PBEsol+SOC run on tetragonal U2Ir2Sn [P4/mbm] (remark: doubtful) finished: electronic density of states near the Fermi level (within about 0.2 eV) = 1.999 states/eV per atom, max. atomic spin moment ms = 0.529 Bohr magnetons, magnitude of the largest atomic orbital magnetic moment = 0.770 Bohr magnetons
r2SCAN+rVV10 run on (110)-oriented cubic FeW3 surface [Fm-3m], 8.7 Å thick film finished: electronic density of states near the Fermi level (within about 0.2 eV) = 0.850 states/eV per atom, near-EF spin polarization = 4.60 %, max. atomic spin moment ms = 2.611 Bohr magnetons
r2SCAN+SOC run on (100)-oriented tetragonal LaYBC2 surface [I4mm], 11.2 Å thick film finished: electronic density of states near the Fermi level (within about 0.2 eV) = 0.441 states/eV per atom
optB88-vdW run on Zr2NbCN2 [P-3m1], (11-20) surface, 9.6 Å film finished: electronic density of states near the Fermi level (within about 0.2 eV) = 0.357 states/eV per atom
r2SCAN+SOC run on (11-20)-oriented hexagonal CaPtP surface [P6_3/mmc], 4.0 Å thick film finished: electronic density of states near the Fermi level (within about 0.2 eV) = 0.696 states/eV per atom
WC run on Ba2PtPdGa6 [R-3m], (11-20) surface, 13.1 Å film (remark: doubtful: the cells may differ in a second way, such as a distortion that only some of them made, so their differences needn't come from the stated change) finished: electronic density of states near the Fermi level (within about 0.2 eV) = 0.354 states/eV per atom
GGA-PBEsol run on Ir [R-3m] finished: electronic density of states near the Fermi level (within about 0.2 eV) = 1.037 states/eV per atom, mean Fermi velocity ⟨vF⟩ = 5.504 10⁵ m/s
r²SCAN run on (110)-oriented cubic TiW3 surface [Fm-3m], 11.1 Å thick film finished: electronic density of states near the Fermi level (within about 0.2 eV) = 0.836 states/eV per atom
SCAN+rVV10 run on Mg3Ir2RhIn3 [P-62m] finished: electronic density of states near the Fermi level (within about 0.2 eV) = 0.375 states/eV per atom
r²SCAN run on (0001)-oriented rhombohedral Ir3Cu2 surface [R-3m], 10.7 Å thick film finished: electronic density of states near the Fermi level (within about 0.2 eV) = 1.534 states/eV per atom
r²SCAN run on tetragonal Ta5Nb4Pd [P4/mmm] finished: electronic density of states near the Fermi level (within about 0.2 eV) = 1.047 states/eV per atom
GGA-PBEsol run on SrCu3, (11-20)-oriented film, ≈10 Å thick, Cu → Ag substitution at the outermost Cu sites (remark: doubtful) finished: electronic density of states near the Fermi level (within about 0.2 eV) = 0.464 states/eV per atom
AM05 run on Ti3Ru2Sn3 [P-62m] finished: electronic density of states near the Fermi level (within about 0.2 eV) = 0.461 states/eV per atom
optB88-vdW run on (100)-oriented orthorhombic Ru3Rh surface [Imm2], 8.1 Å thick film finished: electronic density of states near the Fermi level (within about 0.2 eV) = 1.547 states/eV per atom
r²SCAN run on FeNi2 [Cmcm], (001) surface, 7.0 Å film finished: electronic density of states near the Fermi level (within about 0.2 eV) = 0.715 states/eV per atom, near-EF spin polarization = -58.34 %, max. atomic spin moment ms = 3.293 Bohr magnetons
r2SCAN+SOC run on (100)-oriented monoclinic Pd3Cu7 surface [C2/m], 19.3 Å thick film finished: electronic density of states near the Fermi level (within about 0.2 eV) = 0.291 states/eV per atom
HISS run on (10-10)-oriented rhombohedral Ru5Rh surface [R32], 5.4 Å thick film finished: electronic density of states near the Fermi level (within about 0.2 eV) = 0.817 states/eV per atom
r²SCAN run on LaY4Au5, (110)-oriented film, ≈10 Å thick, Au → Cu substitution at the outermost Au sites finished: electronic density of states near the Fermi level (within about 0.2 eV) = 0.891 states/eV per atom
GGA-PBEsol run on Fe2Pd6Ag, (001) film, about 8 Å thick (on the ordered crystal's own axes), with Mn for the outermost Fe finished: electronic density of states near the Fermi level (within about 0.2 eV) = 0.736 states/eV per atom, near-EF spin polarization = 4.07 %, max. atomic spin moment ms = 4.138 Bohr magnetons
r²SCAN run on Li2CdSb, (110)-oriented film, ≈7-Å-thick layer finished: electronic density of states near the Fermi level (within about 0.2 eV) = 0.294 states/eV per atom
r2SCAN+D3(BJ) run on (110)-oriented tetragonal Zr4CN3 surface [P4/mmm], 6.9 Å thick film (remark: doubtful) finished: electronic density of states near the Fermi level (within about 0.2 eV) = 0.218 states/eV per atom
GGA-PBEsol run on hexagonal Ti2Ge [P-62m] finished: electronic density of states near the Fermi level (within about 0.2 eV) = 0.591 states/eV per atom
v2-sregTM run on (100)-oriented monoclinic CrRu2 surface [C2/m], 18.5 Å thick film finished: electronic density of states near the Fermi level (within about 0.2 eV) = 1.069 states/eV per atom
r2SCAN+SOC run on tetragonal Y2ZrAs3 [I4/mmm] finished: electronic density of states near the Fermi level (within about 0.2 eV) = 0.279 states/eV per atom
r²SCAN run on (110)-oriented tetragonal MoRh4 surface [I4/m], 8.5 Å thick film finished: electronic density of states near the Fermi level (within about 0.2 eV) = 1.179 states/eV per atom
GGA-PBEsol run on tetragonal NbGeAs [P4/nmm] finished: electronic density of states near the Fermi level (within about 0.2 eV) = 0.298 states/eV per atom
BEEF-vdW run on MoRuAl [I4mm], (110) surface, 8.3 Å film finished: electronic density of states near the Fermi level (within about 0.2 eV) = 0.606 states/eV per atom
r2SCAN+rVV10 run on (110)-oriented tetragonal IrCo2Ni2Al5 surface [P4mm], 4.1 Å thick film (remark: doubtful) finished: electronic density of states near the Fermi level (within about 0.2 eV) = 0.541 states/eV per atom
GGA-PBEsol run on monoclinic Pt3Cu4 [C2/m] finished: electronic density of states near the Fermi level (within about 0.2 eV) = 0.581 states/eV per atom, Hill-averaged shear modulus GH = 68.64 GPa, Young's modulus (Voigt–Reuss–Hill average) = 186.1 GPa, Poisson's ratio (Hill) = 0.356, longitudinal acoustic velocity (polycrystalline average) = 4.478 km/s, polycrystalline transverse sound velocity = 2.120 km/s
r2SCAN+D3(BJ) run on (100)-oriented tetragonal ScPd7As2 surface [I4/mmm], 4.0 Å thick film finished: electronic density of states near the Fermi level (within about 0.2 eV) = 0.510 states/eV per atom
r²SCAN run on Sc2SiS, (11-20) film, about 7 Å thick ({110} on the underlying cubic axes), with In for the outermost Sc (remark: doubtful) finished: electronic density of states near the Fermi level (within about 0.2 eV) = 0.180 states/eV per atom
OFR2 run on tetragonal PuPt2Si2 [P4/nmm] (remark: not the ground state) finished: electronic density of states near the Fermi level (within about 0.2 eV) = 1.412 states/eV per atom, near-EF spin polarization = 62.48 %, max. atomic spin moment ms = 4.951 Bohr magnetons